DFT results

Crystal & Symmetry & System & Theory & Remark & Result \\
\hline
monoclinic TmMoO4 & C2/c & - & r²SCAN & - & formation energy -2.97 eV/atom \\
chalcopyrite ZnSiAs2 & - & - & r²SCAN+D4 & - & volume 21.2 Å³/atom \\
triclinic Fe8HfSe15 & P1 & - & HSE06 & - & calculated least direct gap 0.64 eV \\
triclinic Zn7Be8NiS16 & P1 & - & r²SCAN & - & density 3.38 g/cm³; energy above competing phases 57 meV/atom; cohesive energy 3.90 eV/atom \\
orthorhombic Fe4Ni5Zn & Pmmm & - & r²SCAN & the magnetic order is undecided & magnetic moment 1.45 μB/atom \\
Ta3AlC2 MAX phase(0001) surface & - & - & r²SCAN & - & surface energy 2.62 J/m2 \\
monoclinic ordered Mg0.9375Cd0.0625Te0.5S0.5(22-1) surface & C2 & - & r²SCAN & - & surface energy 0.48 J/m2 \\
TiNiSi-type MnNiSi & - & - & r²SCAN & - & density 6.55 g/cm³; energy above competing phases -71 meV/atom; cohesive energy 4.70 eV/atom; states at Fermi level 0.25 per eV per atom \\
rock-salt ScSe & Fm-3m & - & r²SCAN+rVV10 & - & formation energy -1.83 eV/atom \\
tetragonal Mn5Si2 & P41212 & - & r²SCAN & the magnetic order is undecided & magnetic moment 0.14 μB/atom \\
orthorhombic SrSCl & Immm & - & r²SCAN & - & bulk modulus 32 GPa \\
AlTaO4 & Cmmm & - & HSE06 & - & formation energy -2.99 eV/atom \\
Ge3Te2Se & P-3m1 & - & r²SCAN & - & bulk modulus 56 GPa \\
monoclinic Ag32Sn7ReSe32 & Cm & - & r²SCAN+rVV10 & - & volume 24.1 Å³/atom \\
monoclinic ordered Sr0.75Ca0.25TiO3(021) surface & Pm & - & r²SCAN & - & surface energy 1.24 J/m2 \\
tetragonal Ga2GeTe & I-42d & neutral gallium monovacancy & r²SCAN+rVV10 & - & change of the net moment by a vacancy 0.00 μB \\